{"compound": "tetragonal AsCrTi", "space_group": "No. 139", "method": "DFT-r2SCAN", "formation energy from the elements [eV per atom]": -0.6}
{"compound": "trigonal Bi2Cd2Se5", "space_group": "No. 164", "method": "r2SCAN+rVV10", "formation energy from the elements [eV per atom]": -0.5}
{"compound": "tetragonal AcAl2Si2", "space_group": "No. 129", "method": "DFT-r2SCAN", "formation energy from the elements [eV per atom]": -0.3}
{"compound": "CsPt2O4", "space_group": "I41/a", "method": "DFT-PBEsol", "formation energy from the elements [eV per atom]": -0.8}
{"compound": "tetragonal I5K4Tl", "space_group": "No. 87", "method": "r2SCAN+rVV10", "formation energy from the elements [eV per atom]": -1.5}
{"compound": "tetragonal Mg13Pb5Tl", "space_group": "No. 123", "method": "DFT-r2SCAN", "formation energy from the elements [eV per atom]": -0.1}
{"compound": "tetragonal As4CaNaNi4", "space_group": "No. 123", "method": "r2SCAN+rVV10", "formation energy from the elements [eV per atom]": -0.6}
{"compound": "rhombohedral MnO6Sr2W", "space_group": "No. 148", "method": "DFT-r2SCAN", "formation energy from the elements [eV per atom]": -2.8}
{"compound": "orthorhombic Ag3La12Mn2Zn2", "space_group": "No. 71", "method": "DFT-r2SCAN", "formation energy from the elements [eV per atom]": -0.1}
{"compound": "BaSrNiWO6", "space_group": "F-43m", "method": "r2SCAN+U", "formation energy from the elements [eV per atom]": -2.6}
{"compound": "cubic BiCsSr", "space_group": "No. 216", "method": "r2SCAN+rVV10", "formation energy from the elements [eV per atom]": -0.7}
{"compound": "Cs3CoI5", "space_group": "P63mc", "method": "DFT-PBE", "formation energy from the elements [eV per atom]": -1.1}
{"compound": "monoclinic BiCaF7", "space_group": "No. 15", "method": "DFT-r2SCAN", "formation energy from the elements [eV per atom]": -2.8}
{"compound": "Cs2NaLaH6", "space_group": "Fm-3m", "method": "DFT-PBE", "formation energy from the elements [eV per atom]": -0.2}
{"compound": "rhombohedral AgMgO4V", "space_group": "No. 148", "method": "DFT-r2SCAN", "formation energy from the elements [eV per atom]": -2.2}
{"compound": "tetragonal mercury selenide", "space_group": "No. 78", "method": "DFT-r2SCAN", "formation energy from the elements [eV per atom]": -0.2, "observed": "HgSe (F-43m): formation enthalpy -43.3 kJ/mol"}
{"compound": "triclinic AgF6Pt", "space_group": "No. 2", "method": "r2SCAN+rVV10", "formation energy from the elements [eV per atom]": -1.5}
{"compound": "NaRuGe4", "space_group": "I4/mcm", "method": "DFT-r2SCAN", "formation energy from the elements [eV per atom]": -0.1}
{"compound": "RbCuCl4", "space_group": "C2/c", "method": "r2SCAN+rVV10", "formation energy from the elements [eV per atom]": -1.2}
{"compound": "PbFCl-type CaBrF", "space_group": "P4/nmm", "method": "DFT-r2SCAN", "formation energy from the elements [eV per atom]": -3.3}
{"compound": "monoclinic As5Ce", "space_group": "No. 11", "method": "DFT-r2SCAN", "formation energy from the elements [eV per atom]": -0.5}
{"compound": "cubic cesium silver antimony bromide", "method": "r2SCAN+rVV10", "formation energy from the elements [eV per atom]": -1.2}
{"compound": "tetragonal AgAl2BaSn", "space_group": "No. 129", "method": "DFT-r2SCAN", "formation energy from the elements [eV per atom]": -0.3}
{"compound": "Cs2PtH4", "space_group": "I4/mmm", "method": "DFT-r2SCAN", "formation energy from the elements [eV per atom]": -0.5}